DFT results

| Formula | Space group | Functional | Result |
|---|---|---|---|
| K4ThO4 | C2/m, #12 | r2SCAN + SOC | valence-band spin-splitting energy 0.00 meV; spin-splitting parameter α of the valence band 0.00 eV Å; conduction-band spin splitting 0.00 meV; spin-splitting coefficient α for conduction electrons 0.00 eV Å |
| SrEuZrTiO6 | F-43m, #216 | r²SCAN | color coordinate L* 46; colour parameter a* -1; b* value -5; C* (CIELAB color) 5 |